DFT results

Formula  Symmetry  Theory  Remark  ΔHf [eV atom⁻¹]
Ga3AlCa  I-4m2  PBEsol  -  -0.37
SnAg2BeS4  I-42m  PET-OMat-S (machine-learned potential)  -  -0.42
BiAg3Se4  P-43m  PET-OMAD-S (machine-learned potential)  -  -0.03
WSe4  P4/mcc  HSE06  -  -0.13
AgSnSr2N  P4/mmm  PBEsol  -  -0.33
FeGaLa2O6  R-3  optB86b-vdW  not the ground state; doubtful: it includes the strain energy of another functional's geometry  -2.76
ordered Hf0.5Ti0.5N  P-3m1  r2SCAN  -  -1.80
AlMo2  I4/mmm  rVV10  -  -0.14
SnAg2H6  P-3m1  HSE06  doubtful: it relaxed to a cell whose proportions differ from the given one's by over 8%  0.45
Si6MoWCo4  I4/mmm  revTPSS  doubtful: it includes the strain energy of another functional's geometry  -0.37
AlGaIn2Sb4  P-4m2  PET-OMat-S+D3(BJ) (machine-learned potential)  -  -0.04
IrAlF6  R-3  mBEEF  -  -2.55